Calculated properties

As measured, GaN (wurtzite, P63mc) has a band gap of 3.39 eV (298 K). We ran HISS on 4H-GaN in P63mc and found that its calculated HISS band gap is 3.95 eV and its calculated difference between the lowest direct and fundamental band gaps (E_dir − E_g) in HISS is 0.00 eV.